Computed values

compound & symmetry & method & remark & direct absorption edge (α = 1 μm⁻¹) [eV] & computed E$_{onset}$ − E$_g$ [eV] & direct absorption edge (α = 10 μm⁻¹) [eV] & direct optical absorption coefficient α at λ = 589 nm [per μm] & theoretical maximum power conversion efficiency of a 0.5 μm thick solar cell from direct absorption [%] \\
\hline
NaCaHoH$_6$ & P-6 & r2SCAN shifted to the HSE06 gap & 4f levels left out & 4.74 & 0.52 & 4.78 & 0.00 & 0.0 \\
thorium selenite & P2$_1$/c & r2SCAN shifted to the HSE06 gap & - & 5.80 & 0.23 & 6.23 & 0.00 & 0.0 \\